DFT results

The (11-20) face of Ti2CN in No. 166 (film 9.0 angstroms in thickness) was studied in PBE (remark: doubtful: it includes the strain energy of another functional's geometry), where its E_surf equals 3.16 J/m^2.
Within PBEsol, the (11-20) face of ZnCdSeTe in No. 156 (film 4.3 angstroms in thickness) is found to have a calculated energy gap of 2.43 eV.